Q: What does HSE06 give for the (001) face of MgCuP (space group P4/nmm) (slab thickness = 18.3 Å)?
A: The IP is 3.3 eV.

Q: What does PBEsol give for the (010) surface of CaMgF4 (space group C2/c) (10.8 Å film)?
A: The IP is 9.1 eV.

Task: estimate the r2SCAN result for the (11-20) face of SrIn2SnO6 (space group R-3) (slab thickness = 8.3 Å).
Answer: IP 6.7 eV

Task: estimate the PBEsol result for a (001)-oriented film of PbF3 (thickness ≈ 9 Å, Br substituted for the outermost F).
Answer: IP 7.5 eV

Task: estimate the WC result for the (001) face of MgY2F8 (space group C2/m) (slab thickness = 8.6 Å).
Answer: IP 7.9 eV

Q: What does AM05 give for the (100) face of layered perovskite NaLaTiO4 (slab thickness = 7.5 Å)?
A: The IP is 4.8 eV.

In experiments on GaP (F-43m), the ionisation energy is 6 eV (approximate).
Task: estimate the PBEsol result for the (11-20) surface of wurtzite GaP (space group P63mc) (7.7 Å film).
Answer: IP 5.5 eV

Q: What does HSE06 give for a sheet of Cu2CrS4?
A: The IP is 5.9 eV.

Q: What does LDA give for the (100) face of PbSnSe2 (space group P4/nmm) (slab thickness = 8.5 Å)?
A: The IP is 4.6 eV.

Task: estimate the r2SCAN result for the (010) face of MgPb3S3Se (space group Cm) (slab thickness = 6.1 Å).
Answer: IP 4.8 eV

Task: estimate the r²SCAN+D3(BJ) result for the (100) face of BaZnO2 (space group Pna2_1) (slab thickness = 12.6 Å).
Answer: IP 2.8 eV

Task: estimate the LDA result for the (001) face of LaAl3O6 (space group C2/c) (slab thickness = 10.9 Å).
Answer: IP 6.2 eV

Q: What does HSE06 give for the (001) surface of InHBr (space group C2/m) (17.9 Å film)?
A: The IP is 5.5 eV.

Q: What does r2SCAN give for the (100) surface of Ga3Al2P3Sb2 (space group Imm2) (8.1 Å film)?
A: The IP is 5.4 eV.

Q: What does HSE06 give for the neutral F vacancy (V_F) (site 1 of 3) in a sheet of Ge2SnF8 (calculated in a cell of 33 atoms) (remark: doubtful)?
A: The IP is 6.5 eV.

Q: What does r²SCAN+rVV10 give for the (110) surface of CuZnAs (space group F-43m) (4.1 Å film)?
A: The IP is 3.9 eV.

Task: estimate the r²SCAN+rVV10 result for the (101) face of Ba3Lu2O6 (space group I4/mmm) (slab thickness = 4.2 Å).
Answer: IP 4.2 eV

Q: What does HSE06 give for the (100) face of MgHg2S3 (space group Cmc2_1) (slab thickness = 6.1 Å)?
A: The IP is 6.7 eV.

Q: What does r2SCAN give for a (100)-oriented film of Cd2HgTe3 (film thickness ca. 14 Å, Miller–Bravais indices {11-20} in the hexagonal parent, Se substitution at the outermost Te positions)?
A: The IP is 5.6 eV.

Task: estimate the r2SCAN result for the (001) face of ScSe2 (space group C2/m) (slab thickness = 20.9 Å).
Answer: IP 5.3 eV

Q: What does r²SCAN+D3(BJ) give for the (11-20) surface of CaRu2O6 (space group P-31m) (10.4 Å film)?
A: The IP is 5.4 eV.

Task: estimate the HSE06+D3 result for a two-dimensional structure of GaAlSe3 (space group Cmc2_1) (3 monolayers).
Answer: IP 6.6 eV

Q: What does HSEsol+SOC give for the (010) face of AgBi2S3F (space group P2_1/m) (slab thickness = 5.9 Å)?
A: The IP is 5.8 eV.

Task: estimate the HSE06 result for the (110) surface of CdSnSb2 (space group I-42d) (18.4 Å film).
Answer: IP 4.9 eV

Task: estimate the mTASK result for the (110) face of In3As2Sb (space group Cmc2_1) (slab thickness = 4.3 Å).
Answer: IP 5.3 eV

Q: What does rVV10 give for a two-dimensional structure of WMo2S4Te2 (space group Cm) (2 monolayers)?
A: The IP is 5.1 eV.

Task: estimate the LDA result for the (100) surface of Pb4Se3Te (space group Imm2) (12.4 Å film).
Answer: IP 4.7 eV

Q: What does PBEsol give for the (010) face of MgSnZn2O4 (space group Cm) (slab thickness = 8.4 Å) (remark: doubtful: the cells may differ in a second way, such as a distortion that only some of them made, so their differences needn't come from the stated change)?
A: The IP is 4.2 eV.

Task: estimate the PBEsol result for the (10-10) surface of Ba2SrS3 (space group P-3m1) (11.4 Å film).
Answer: IP 3.7 eV

Q: What does rMS-RPBEl give for the (10-10) face of PbSnSSe (space group R-3m) (slab thickness = 6.0 Å)?
A: The IP is 4.7 eV.

Task: estimate the r²SCAN+rVV10 result for the (010) face of Pb3SnS4 (space group P2_1/m) (slab thickness = 6.2 Å).
Answer: IP 4.4 eV

Q: What does HSE06 give for the (010) surface of Ca2VO4 (space group Pbam) (4.6 Å film)?
A: The IP is 4.2 eV.